DFT results

Mo$_2$O$_{11}$P$_2$ (No. 62) / r2SCAN+U / calculated smallest direct gap 3.26 eV
NaSi$_2$N$_3$ (No. 36) / HSE06 / calculated smallest direct gap 5.86 eV